First-principles data

- VP [P-6m2]: PET-OMAD-S (machine-learned potential) bulk modulus 179 GPa
- rhombohedral RbCrS$_{2}$ [R3m]: SevenNet-l3i5 (machine-learned potential) bulk modulus 52 GPa
- rhombohedral AgSn$_{2}$Sb [R$\bar{3}$m]: PET-OMat-S (machine-learned potential) bulk modulus 44 GPa
- tetragonal TiNbPt$_{6}$ [P4/mmm]: PBEsol bulk modulus 272 GPa
- tetragonal Hf$_{2}$MoAu [P4/mmm]: PBEsol bulk modulus 165 GPa
- orthorhombic SrAgAsO$_{4}$ [Cmcm]: MACE-MPA-0+D3(BJ) (machine-learned potential) bulk modulus 80 GPa
- rhombohedral GdGaO$_{3}$ (gadolinium orthogallate) [R3c]: MACE-MPA-0 (machine-learned potential) bulk modulus 121 GPa
- orthorhombic SrLaPd$_{4}$As$_{4}$ [Cmmm]: PBEsol bulk modulus 106 GPa
- TiAu3 [Pm-3m]: LDA bulk modulus 175 GPa
- monoclinic Sn$_{3}$Pb$_{3}$S$_{2}$Se$_{4}$ [C2]: PBEsol bulk modulus 56 GPa
- HfNb2TiC4 [P2/m]: PET-OMat-S (machine-learned potential) bulk modulus 261 GPa
- orthorhombic CaInAuAl [Cmc2$_{1}$]: PBEsol bulk modulus 72 GPa
- monoclinic Sr$_{2}$Ag$_{2}$Se$_{3}$ [C2/m]: SevenNet-0 (machine-learned potential) bulk modulus 41 GPa
- monoclinic CsRb$_{3}$Pd$_{2}$Te$_{4}$ [C2]: PET-OMat-S (machine-learned potential) bulk modulus 21 GPa
- orthorhombic Zr$_{6}$Cr$_{3}$Ir$_{2}$Au [Cmmm]: PBEsol bulk modulus 166 GPa
- monoclinic BeZn$_{2}$CdTe$_{4}$ [Pm]: PET-MAD-S 1.6 (machine-learned potential) bulk modulus 47 GPa